Computed values

PBE+D3(BJ) predicts that Bi substituting for Hf (site 3 of 3) in Hf3ZrS3Se5 (P3m1) (1 in 9) has a lattice constant a of 3.700 Å, a lattice constant c of 23.91 Å, a mean distance from the doped site to its 6 nearest neighbours of 2.814 Å and a change in volume per atom of 1.802 %.
DFT (PBEsol) gives Nb5CN4 (I4/m) a lattice constant a of 6.977 Å, a lattice constant c of 4.368 Å, a density of 8.318 g/cm³, a mean distance to the nearest neighbour of 2.164 Å and a shortest distance between two atoms of 2.148 Å.
GFN1-xTB (tight binding) gives Si5Ge3 (P-43m) a calculated band gap of 0.2 eV.
DFT (PBEsol) predicts that In2GaPAs2 (P3m1) has a lattice constant a of 4.156 Å, a lattice constant c of 10.21 Å, a density of 5.222 g/cm³, a mean distance to the nearest neighbour of 2.506 Å and a shortest distance between two atoms of 2.448 Å.
DFT (PBEsol) predicts that Al4P3As (Pm) has a bulk modulus of 83 GPa.
DFT (r2SCAN) predicts that CdZn3O4 (Pm) has a mean distance from Cd to its 4 nearest neighbours of 2.178 Å.
PW91 gives the TiRuNiGa (110) surface (P4mm) (6.5 Å thick film) (remark: doubtful: it includes the strain energy of another functional's geometry) a surface energy of 1.6 J/m².
DFT (PBEsol) gives Sc4InN5 (Immm) a mean electron effective mass of 0.30 electron masses.